amorphous InGaZnO4 of low density (5.53 g/cm³), Ga atom (neighbours O at 1.81, 1.81 and 1.87 Å; H at 1.66 Å; nearest metal Zn at 3.03 Å; 1.66 Å from the defect) at an O vacancy holding one H (charge +1; as H on metal; the missing O was bonded to 2 In and 1 Ga; nearest metals Ga at 2.0 Å, In at 2.1 Å, In at 2.7 Å, Ga at 3.0 Å and Zn at 3.3 Å); HSE06 on r²SCAN geometries (remark: such values missed their lab check; a learned potential made the glass); ⁷¹Ga quadrupolar coupling constant C_Q: 17.6 MHz; EFG tensor asymmetry: 0.66